DFT results

DFT-PBE gives a sheet of SnBiSbTe4 (+2% uniaxial strain in its plane, at right angles to a shortest lattice vector) a nearest-neighbor distance averaged over all atoms of 3.108 Å, a thickness between the outermost atoms of 11.14 Å, a shortest Bi–neighbor distance in the first coordination shell of 3.077 Å, a longest Bi bond length in the first coordination shell of 3.301 Å and a resulting in-plane strain in the transverse direction of -0.443 %.